Calculated properties

- crystalline SiGe (F-43m) containing 6.25 Pb_Si impurities per hundred Si sites (1.5×10²¹ cm⁻³), ordered alloy, periodic array of neutral dopants, at the undoped r2SCAN lattice, no spin-orbit coupling: LAK on r2SCAN geometries (remark: not checked against measurements) band velocity relative to the undoped band's (corrected for the array's band folding, conduction band, at the level that one electron per dopant would reach) 1.01, spectral weight kept by the unfolded band (conduction band, at the level that one electron per dopant would reach) 93 %, share of the band on Pb (conduction band, at the level that one electron per dopant would reach) 4.6 %, share of the band on the replaced atom before doping (conduction band, at the level that one electron per dopant would reach) 3.0 %
- Si-doped GaN (P63mc, 6.25% of N sites substituted, 2.7×10²¹ cm⁻³), periodic array of neutral dopants, at the undoped r2SCAN lattice, no spin-orbit coupling: r2SCAN (remark: not checked against measurements) band velocity relative to the undoped band's (corrected for the array's band folding, valence band, at the level that one hole per dopant would reach) 0.97, spectral weight kept by the unfolded band (valence band, at the level that one hole per dopant would reach) 55 %, share of the band on Si (valence band, at the level that one hole per dopant would reach) 0.2 %, share of the band on the replaced atom before doping (valence band, at the level that one hole per dopant would reach) 4.8 %
- Ge (Fd-3m) with Ga on 1.85% of the Ge sites (8.1×10²⁰ cm⁻³), periodic array of neutral dopants, at the undoped r2SCAN lattice, no spin-orbit coupling, conduction band edge taken at L: HSE06 on r2SCAN geometries (remark: not checked against measurements) band velocity relative to the undoped band's (corrected for the array's band folding, at the Fermi surface) 1.01, spectral weight kept by the unfolded band (at the Fermi surface) 96 %, share of the band on Ga (at the Fermi surface) 3.5 %, share of the band on the replaced atom before doping (at the Fermi surface) 1.9 %
- crystalline SiGe (F-43m) containing 6.25 P_Si impurities per hundred Si sites (1.5×10²¹ cm⁻³), ordered alloy, periodic array of neutral dopants, at the undoped r2SCAN lattice, no spin-orbit coupling: r2SCAN (remark: not checked against measurements) band velocity relative to the undoped band's (corrected for the array's band folding, at the Fermi surface) 0.97, spectral weight kept by the unfolded band (at the Fermi surface) 86 %, share of the band on P (at the Fermi surface) 8.8 %, share of the band on the replaced atom before doping (at the Fermi surface) 3.0 %
- InGaZnO4:Zr (R3m, 25% substitution on the In site, [Zr] = 3.1×10²¹ cm⁻³), crystal with Ga and Zn in separate layers, periodic array of neutral dopants, at the undoped r2SCAN lattice, no spin-orbit coupling: r2SCAN (remark: not checked against measurements) band velocity relative to the undoped band's (corrected for the array's band folding, at the Fermi surface) 0.89, spectral weight kept by the unfolded band (at the Fermi surface) 84 %, share of the band on Zr (at the Fermi surface) 7.1 %, share of the band on the replaced atom before doping (at the Fermi surface) 6.0 %
- ZnO (P63mc) with Se on 1.39% of the O sites (5.9×10²⁰ cm⁻³), periodic array of neutral dopants, at the undoped r2SCAN lattice, no spin-orbit coupling: r2SCAN (remark: not checked against measurements) band velocity relative to the undoped band's (corrected for the array's band folding, conduction band, at the level that one electron per dopant would reach) 1, spectral weight kept by the unfolded band (conduction band, at the level that one electron per dopant would reach) 97 %, share of the band on Se (conduction band, at the level that one electron per dopant would reach) 1.0 %, share of the band on the replaced atom before doping (conduction band, at the level that one electron per dopant would reach) 0.8 %
- Al-substituted ZnO (P63mc, Zn-site dopant fraction 2.08%, dopant density 8.8×10²⁰ cm⁻³), periodic array of neutral dopants, at the undoped r2SCAN lattice, no spin-orbit coupling: HSE06 on r2SCAN geometries (remark: not checked against measurements) band velocity relative to the undoped band's (corrected for the array's band folding, at the Fermi surface) 1.02, spectral weight kept by the unfolded band (at the Fermi surface) 99 %, share of the band on Al (at the Fermi surface) 0.5 %, share of the band on the replaced atom before doping (at the Fermi surface) 1.0 %
- Ge-substituted ZnO (P63mc, Zn-site dopant fraction 2.08%, dopant density 8.8×10²⁰ cm⁻³), periodic array of neutral dopants, at the undoped r2SCAN lattice, no spin-orbit coupling: r2SCAN (remark: not checked against measurements) band velocity relative to the undoped band's (corrected for the array's band folding, at the Fermi surface) 0.99, spectral weight kept by the unfolded band (at the Fermi surface) 93 %, share of the band on Ge (at the Fermi surface) 2.6 %, share of the band on the replaced atom before doping (at the Fermi surface) 0.9 %
- 1.56 at.% As-substituted Ge (Fd-3m, impurity density 6.8×10²⁰ cm⁻³), periodic array of neutral dopants, at the undoped r2SCAN lattice, no spin-orbit coupling, conduction band edge taken at L: r2SCAN (remark: not checked against measurements) band velocity relative to the undoped band's (corrected for the array's band folding, at the Fermi surface) 0.96, spectral weight kept by the unfolded band (at the Fermi surface) 87 %, share of the band on As (at the Fermi surface) 6.3 %, share of the band on the replaced atom before doping (at the Fermi surface) 1.6 %
- 3C-SiC (F-43m) at a substitutional Ga doping level of 7.6×10²⁰/cm³ (1.56% of C sites), periodic array of neutral dopants, at the undoped r2SCAN lattice, no spin-orbit coupling: r2SCAN (remark: not checked against measurements) band velocity relative to the undoped band's (corrected for the array's band folding, valence band, at the level that one hole per dopant would reach) 0.87, spectral weight kept by the unfolded band (valence band, at the level that one hole per dopant would reach) 78 %, share of the band on Ga (valence band, at the level that one hole per dopant would reach) 0.9 %, share of the band on the replaced atom before doping (valence band, at the level that one hole per dopant would reach) 1.1 %
- I-doped ZnO (P63mc, 6.25% of O sites substituted, 2.6×10²¹ cm⁻³), periodic array of neutral dopants, at the undoped r2SCAN lattice, no spin-orbit coupling: TASK on r2SCAN geometries (remark: not checked against measurements; the mass is rough, as the band is strongly mixed) band velocity relative to the undoped band's (corrected for the array's band folding, at the Fermi surface) 0.95
- InGaZnO4:Si (R3m, 25% substitution on the In site, [Si] = 3.1×10²¹ cm⁻³), crystal with Ga and Zn in separate layers, periodic array of neutral dopants, at the undoped r2SCAN lattice, no spin-orbit coupling: r2SCAN (remark: not checked against measurements) band velocity relative to the undoped band's (corrected for the array's band folding, at the Fermi surface) 0.92, spectral weight kept by the unfolded band (at the Fermi surface) 86 %, share of the band on Si (at the Fermi surface) 1.9 %, share of the band on the replaced atom before doping (at the Fermi surface) 6.0 %